With r2SCAN+rVV10 with HSE06 band edges, we obtain for P42/nmc ZrO2(101) on P63/mmc MoS2(0001) a VBO (ZrO2 − MoS2) of -2.47 eV and a CBO (ZrO2 − MoS2) of 1.78 eV.
With r2SCAN+rVV10 with HSE06 band edges, we obtain for Pnma GeS(100) on P63/mmc WSe2(0001) a VBO (GeS − WSe2) of -0.0145 eV and a CBO (GeS − WSe2) of 0.259 eV.
Calculations on the cubic ZnS (110)/tetragonal AgLaOS (001) heterojunction with r2SCAN+rVV10 with HSE06 band edges yield a VBO (ZnS − AgLaOS) of -1.13 eV and a CBO (ZnS − AgLaOS) of -0.120 eV.
With r2SCAN+rVV10 with HSE06 band edges, we obtain for Fm-3m CdF2(110) on Pm-3m SrTiO3(110), fit 2 a VBO (CdF2 − SrTiO3) of -3.06 eV and a CBO (CdF2 − SrTiO3) of -1.17 eV.
With r2SCAN+rVV10 with HSE06 band edges, we obtain for the orthorhombic K2S3 (110)/hexagonal MoTe2 (0001) heterojunction a VBO (K2S3 − MoTe2) of 0.260 eV and a CBO (K2S3 − MoTe2) of 1.42 eV.
With r2SCAN+rVV10 with HSE06 band edges, we obtain for the tetragonal BaTiO3 (110)/antifluorite Mg2Si (111) heterojunction, coincidence cell 2 a VBO (BaTiO3 − Mg2Si) of -3.29 eV and a CBO (BaTiO3 − Mg2Si) of -0.546 eV.
With r2SCAN+rVV10 with HSE06 band edges, we obtain for F-43m AlSb(110) on C2/m Y2Si2O7(110) a VBO (AlSb − Y2Si2O7) of 4.13 eV and a CBO (AlSb − Y2Si2O7) of -0.937 eV.
Calculations on the cubic GeTe (110)/tetragonal InGaAs2 (100) [zincblende (110)] heterojunction with r2SCAN+rVV10 with HSE06 band edges yield a VBO (GeTe − InGaAs2) of 0.605 eV and a CBO (GeTe − InGaAs2) of 0.328 eV.
With r2SCAN+rVV10 with HSE06 band edges, we obtain for the orthorhombic Ba2ZnAs2 (010)/tetragonal SnO2 (100) heterojunction, coincidence cell 2 a VBO (Ba2ZnAs2 − SnO2) of 3.24 eV and a CBO (Ba2ZnAs2 − SnO2) of 1.51 eV.
With r2SCAN+rVV10 with HSE06 band edges, we obtain for the cubic GaN (110)/rock-salt CdO (100) heterojunction a VBO (GaN − CdO) of 0.302 eV and a CBO (GaN − CdO) of 2.43 eV.
Calculations on Fm-3m SrSe(100) on Fdd2 PtF4(010) with r2SCAN+rVV10 with HSE06 band edges yield a VBO (SrSe − PtF4) of 0.611 eV and a CBO (SrSe − PtF4) of 0.249 eV.
With r2SCAN+rVV10 with HSE06 band edges, we obtain for P42/nmc ZrO2(001) on Fm-3m BaO(100) a VBO (ZrO2 − BaO) of -4.27 eV and a CBO (ZrO2 − BaO) of -1.80 eV.
With r2SCAN+rVV10 with HSE06 band edges, we obtain for the perovskite YCrO3 (100)/orthorhombic YFeO3 (100) heterojunction a VBO (YCrO3 − YFeO3) of 0.333 eV and a CBO (YCrO3 − YFeO3) of 1.14 eV.
With r2SCAN+rVV10 with HSE06 band edges, we obtain for the hexagonal BeO (0001)A/hexagonal WS2 (0001) heterojunction a VBO (BeO − WS2) of -2.11 eV and a CBO (BeO − WS2) of 5.98 eV.
With r2SCAN+rVV10 with HSE06 band edges, we obtain for the monoclinic HfSe3 (001)/tetragonal SrWO4 (001) heterojunction a VBO (HfSe3 − SrWO4) of 2.58 eV and a CBO (HfSe3 − SrWO4) of -2.54 eV.
With r2SCAN+rVV10 with HSE06 band edges, we obtain for I-42m Cu2ZnGeS4(001) on Cmc21 Ca3Ti2O7(100) a VBO (Cu2ZnGeS4 − Ca3Ti2O7) of 1.59 eV and a CBO (Cu2ZnGeS4 − Ca3Ti2O7) of -0.779 eV.
With r2SCAN+rVV10 with HSE06 band edges, we obtain for the orthorhombic Si2N2O (010)/rhombohedral InF3 (0001) heterojunction a VBO (Si2N2O − InF3) of 3.70 eV and a CBO (Si2N2O − InF3) of 3.92 eV.
Calculations on the scheelite-type ZrGeO4 (001)/orthorhombic BaCl2 (100) heterojunction with r2SCAN+rVV10 with HSE06 band edges yield a VBO (ZrGeO4 − BaCl2) of -0.580 eV and a CBO (ZrGeO4 − BaCl2) of -1.01 eV.
Calculations on the trigonal InSiTe3 (0001)/trigonal CaZn2P2 (0001) heterojunction with r2SCAN+rVV10 with HSE06 band edges yield a VBO (InSiTe3 − CaZn2P2) of -0.677 eV and a CBO (InSiTe3 − CaZn2P2) of -1.30 eV.
With r2SCAN+rVV10 with HSE06 band edges, we obtain for the trigonal CaMg2As2 (0001)/rhombohedral GeSb2Te4 (0001) heterojunction a VBO (CaMg2As2 − GeSb2Te4) of 0.435 eV and a CBO (CaMg2As2 − GeSb2Te4) of 2.05 eV.
Calculations on P-62m CaAgAs(10-10) on Pm-3m BaSnO3(100) with r2SCAN+rVV10 with HSE06 band edges yield a VBO (CaAgAs − BaSnO3) of 3.25 eV.
With r2SCAN+rVV10 with HSE06 band edges, we obtain for the tetragonal Ba2ZrO4 (110)/tetragonal ScVO4 (100) heterojunction a VBO (Ba2ZrO4 − ScVO4) of 1.49 eV and a CBO (Ba2ZrO4 − ScVO4) of 1.96 eV.
With r2SCAN+rVV10 with HSE06 band edges, we obtain for Cmce P(010) on I4/mmm CaO2(001), fit 2 a VBO (P − CaO2) of 1.39 eV and a CBO (P − CaO2) of -3.33 eV.
With r2SCAN+rVV10 with HSE06 band edges, we obtain for the rhombohedral CrCl3 (0001)/trigonal ZrSe2 (0001) heterojunction a VBO (CrCl3 − ZrSe2) of -2.38 eV and a CBO (CrCl3 − ZrSe2) of 0.687 eV.